Calculations on the reaction HfCp2Cl2 → Hf(C5H5)2Cl* + Cl* (HfCp2Cl2 = dichlorobis(cyclopentadienyl)hafnium) at a full inhibitor layer of aniline (bound by aniline → C6H6N* + ½ H2; 1.9 per nm²), less one molecule per cell, on bare Ru(0001) surface (supercell area of 1.57 nm²) with r²SCAN+rVV10 (remark: an unconfirmed saddle) yield a r‡(Hf–Cl) for the reacting atoms of 3.02 Å, a r‡(Hf–Ru) for the reacting atoms of 2.99 Å and a r‡(Cl–Ru) for the reacting atoms of 2.49 Å.
Calculations on the reaction HfCl4 → HfCl3* + Cl* at a full inhibitor layer of 2,2,6,6-tetramethyl-3,5-heptanedione (enol) (bound by Hthd → C11H19O2* + ½ H2; 1.3 per nm²) on bare W(110) (1.48 nm² cell) with r²SCAN+rVV10 yield a r‡(Hf–Cl) for the reacting atoms of 3.31 Å and a r‡(Cl–W) for the reacting atoms of 2.50 Å.
With r²SCAN+rVV10, we obtain for the reaction HfCl4 → HfCl3* + Cl* at a full inhibitor layer of (dimethylamino)dimethyl(octyl)silane (bound by SiMe2(nOct)(NMe2) → SiC12H28N* + ½ H2; 1.3 per nm²) on bare Cu(111) (1.48 nm² cell) (remark: the inhibitors move aside, over an unknown barrier) a r‡(Hf–Cl) for the reacting atoms of 3.29 Å and a r‡(Cl–Cu) for the reacting atoms of 2.37 Å.